Simulation summary

formula	space group	case	theory	result	experiment
Rh2MoO6	P-31m, No. 162	-	DFT (r2SCAN)	volumetric mass density 7.08 g/cm3; energy relative to the most stable decomposition products 46 meV per atom; atomisation energy per atom 5.11 eV per atom	-
cubic perovskite barium metasilicate	Pm-3m, No. 221	-	DFT (r2SCAN)	volumetric mass density 6.51 g/cm3; atomisation energy per atom 5.77 eV per atom	BaSiO3 (monoclinic): density 4.4 g/cm³
Li2PtSi3	P6_3/mmc, No. 194	-	DFT (r2SCAN)	volumetric mass density 5.64 g/cm3; energy relative to the most stable decomposition products -57 meV per atom; atomisation energy per atom 4.33 eV per atom; total DOS at the Fermi energy 0.03 per eV per atom	-
AgCoF3	Pm-3m	-	r2SCAN+U	volumetric mass density 5.79 g/cm3; energy relative to the most stable decomposition products 35 meV per atom	-
barium metaniobate	P-3c1, No. 165	non-spin-polarized	DFT (r2SCAN)	volumetric mass density 4.94 g/cm3; atomisation energy per atom 6.64 eV per atom	BaNb2O6 (orthorhombic): density 5.44 g/cm³ (298 K)
Na3Fe5O9	P1, No. 1	-	r2SCAN+U	volumetric mass density 3.45 g/cm3; energy relative to the most stable decomposition products 82 meV per atom	-
Re2FeCoB2	Pmc2_1, No. 26	-	DFT (r2SCAN)	volumetric mass density 14.06 g/cm3; energy relative to the most stable decomposition products 135 meV per atom; atomisation energy per atom 6.32 eV per atom; total DOS at the Fermi energy 0.63 per eV per atom	-
Ga3MoO6	Cm, No. 8	-	r2SCAN+U	volumetric mass density 5.92 g/cm3; energy relative to the most stable decomposition products 5 meV per atom	-
PtIF	Pc, No. 7	-	r2SCAN+rVV10	volumetric mass density 9.03 g/cm3; energy relative to the most stable decomposition products 152 meV per atom; atomisation energy per atom 3.43 eV per atom	-
ReMn2CuH6	Fm-3m, No. 225	-	r2SCAN+rVV10	volumetric mass density 7.57 g/cm3; energy relative to the most stable decomposition products 137 meV per atom; atomisation energy per atom 3.21 eV per atom	-
Fe2(OH)2F4·3H2O	C2, No. 5	-	r2SCAN+U+rVV10	volumetric mass density 2.51 g/cm3; energy relative to the most stable decomposition products 27 meV per atom	-
Mg6O5(OH)2	R-3m, No. 166	-	r2SCAN+rVV10	volumetric mass density 3.31 g/cm3; energy relative to the most stable decomposition products 11 meV per atom; atomisation energy per atom 5.01 eV per atom	-
Ba3Ir2O9	R-3m, No. 166	-	DFT (r2SCAN)	volumetric mass density 7.98 g/cm3; energy relative to the most stable decomposition products 10 meV per atom; atomisation energy per atom 5.18 eV per atom	-
Li3BeH5	I4/mcm, No. 140	-	DFT (r2SCAN)	volumetric mass density 0.83 g/cm3; energy relative to the most stable decomposition products 57 meV per atom; atomisation energy per atom 2.57 eV per atom	-
KCoCrF6	F-43m	-	r2SCAN+U	volumetric mass density 3.55 g/cm3	-
LaOsP	P4/nmm, No. 129	non-spin-polarized	DFT-PBE	volumetric mass density 8.89 g/cm3; atomisation energy per atom 6.19 eV per atom; total DOS at the Fermi energy 0.21 per eV per atom	-
TbSbTe	P4/nmm, No. 129	-	DFT-PBE	volumetric mass density 7.93 g/cm3; energy relative to the most stable decomposition products -66 meV per atom; total DOS at the Fermi energy 0.25 per eV per atom	-
LiBaGaF6	F-43m, No. 216	-	DFT-PBE	volumetric mass density 4.22 g/cm3; energy relative to the most stable decomposition products 22 meV per atom; atomisation energy per atom 4.58 eV per atom	-
K2CoF6	Fm-3m, No. 225	-	r2SCAN+U	volumetric mass density 3.08 g/cm3	-
CsBaBr2Cl	Pnma, No. 62	-	DFT-PBE	volumetric mass density 3.71 g/cm3; energy relative to the most stable decomposition products 16 meV per atom; atomisation energy per atom 3.54 eV per atom	-
Cs3CrO4F	I4/mcm	-	DFT-PBE	volumetric mass density 4.24 g/cm3; energy relative to the most stable decomposition products 1 meV per atom; atomisation energy per atom 4.40 eV per atom	-
SrMn2O5	Cmmm, No. 65	-	r2SCAN+U	volumetric mass density 5.48 g/cm3; energy relative to the most stable decomposition products 139 meV per atom	-
PrZrAs	I4/mmm	-	r2SCAN+rVV10	volumetric mass density 7.10 g/cm3; energy relative to the most stable decomposition products 45 meV per atom; total DOS at the Fermi energy 0.65 per eV per atom	-
Sc6ZnAlO2	Fm-3m, No. 225	-	DFT-PBE	volumetric mass density 3.90 g/cm3; energy relative to the most stable decomposition products -74 meV per atom; atomisation energy per atom 4.99 eV per atom; total DOS at the Fermi energy 0.50 per eV per atom	-